DFT results

Zn₄SSe₃ (Pmm2, #25) by DFT-PBEsol -> hole eff. mass (directional harmonic avg.) 0.269 m_0, modulus of rigidity (Hill average) 30.23 GPa, isotropic Young's modulus in the Voigt–Reuss–Hill (VRH) scheme 79.00 GPa, Poisson's ratio ν_H in the Hill approximation 0.307, polycrystalline longitudinal elastic wave velocity v_l 4.605 km/s
VNO₂Cl₆ (Cmmm, #65) by HSE06+D3 -> calculated direct band gap 1.791 eV
ScCu₃O₆ (Cmmm, #65), uniaxially strained by -0.5% along [010] by DFT (r2SCAN) -> longest Cu–neighbour distance in the first coordination sphere 2.004 angstrom, average Poisson strain 0.153 %
Pd3Bi2Se2 (C2/m), +1.5% uniaxial strain along [001], other dimensions held by DFT (r2SCAN) -> average nearest-neighbor distance 2.581 angstrom, minimum first-shell distance around Bi 2.809 angstrom, longest Bi–neighbour distance in the first coordination sphere 3.064 angstrom
BaV₃O₈ (C2/m, #12), under biaxial strain of +2% in the (001) plane by DFT (r2SCAN) -> cell volume per atom 15.5 Å3/atom
SrCd₂F₆ (C2/m, #12) by LC-ωPBE -> calculated VBM–CBM gap 11.43 eV
Al₂Ge₂O₇ (P4₃2₁2, #96) by vdW-DF-cx (remark: doubtful) -> hole eff. mass (directional harmonic avg.) 1.852 m_0
La4PtSeS2 (P2/m) by r2SCAN+SOC -> density of states within about 0.4 eV of the Fermi energy 0.647 states/eV per atom
MnCo₃Ga₄ (P4/mmm, #123) by DFT-PBEsol -> v_t (polycrystal) 2.971 km/s, Debye temperature from elastic constants 434.6 K
SrPbO3 (I4/mcm) by HSE12s -> electron band mass 0.24 m_0
NaMoGa2F6 (Fm-3m) by DFT (r2SCAN) -> cell volume per atom 15.1 Å3/atom
Cs₃NbO₈ (I4̄2m, #121) by MACE-MPA-0 (machine-learned potential) -> E_form -1.54 eV atom⁻¹
Ti₂Si₃ (P4̄c2, #116) by PET-OMat-S (machine-learned potential) -> modulus of rigidity (Hill average) 39.89 GPa, isotropic Young's modulus in the Voigt–Reuss–Hill (VRH) scheme 106.8 GPa, elastic stiffness coefficient c11 156.3 GPa, elastic stiffness coefficient c12 118.2 GPa, elastic stiffness coefficient c13 66.77 GPa, elastic stiffness coefficient c33 177.0 GPa
La₂Pd₄Al₃Si (P4̄m2, #115), +2.4% biaxial strain parallel to (100), zero out-of-plane strain by hybrid DFT (HSE06) -> calculated VBM–CBM gap 0.00 eV
Ca₂RhZnO₆ (C2/m, #12) by v2-sregTM -> density of states within about 0.2 eV of the Fermi energy 0.169 states/eV per atom, spin polarisation near the Fermi level -13.56 %, highest spin magnetic moment among all atomic sites 1.392 Bohr magnetons
Ni₆Pd₂Sn₃Sb (Pmm2, #25), uniaxially strained by +1% along [001] by hybrid DFT (HSE06) -> density of states within about 0.4 eV of the Fermi energy 0.436 states/eV per atom, strain energy E_s 0.726 meV atom⁻¹, longitudinal stress in uniaxial tension (+) or compression (−) 1.278 GPa
Y₄SnWS₂ (P2/m, #10) by DFT-PBEsol (remark: doubtful: it relaxed to a cell whose proportions differ from the given one's by over 8%) -> incompressibility 85 GPa
In₂GeF₆ (C2/m, #12), in the In₂TiF₆ lattice by hybrid DFT (HSE06) -> lowest photon energy hν with α ≥ 10 μm⁻¹ 3.693 eV, reflectance at 589 nm 10.40 %, n(589 nm) 1.952, imaginary part of the refractive index at 589 nm 0.000, n(193 nm) 1.254, imaginary part of the refractive index at 193 nm 0.778
CuMn2NbO6 (R3) by hybrid DFT (HSE06) -> modulus of rigidity (Hill average) 45.14 GPa, isotropic Young's modulus in the Voigt–Reuss–Hill (VRH) scheme 120.8 GPa, highest spin magnetic moment among all atomic sites 4.383 Bohr magnetons, Poisson's ratio ν_H in the Hill approximation 0.339, polycrystalline longitudinal elastic wave velocity v_l 5.828 km/s, v_t (polycrystal) 2.880 km/s
HfTaNb2S8 (C2/m), +1% biaxial strain in the (100) plane by HSE06+D3(BJ) -> density of states within about 0.4 eV of the Fermi energy 0.292 states/eV per atom
Eu₂CdAsSb (Cmc2₁, #36) by PET-OMat-S (machine-learned potential) (remark: without LO-TO splitting) -> ω_max(Γ) 162 cm^-1
CeNi (Pm3̄m, #221) by DFT-PBEsol -> E_form -0.14 eV atom⁻¹; vs experimental value: CeNi (CrB type, Cmcm): formation enthalpy = -60.6 kJ/mol
Pb2SnS3 (Amm2), -0.5% uniaxial strain along [001] by DFT (r2SCAN) -> calculated VBM–CBM gap 0.94 eV
YFeCd5 (P4/mmm), +1.6% biaxial strain in the (110) plane by MGGAC (remark: not the ground state) -> magnetic moment per atom 0.00 μ_B/atom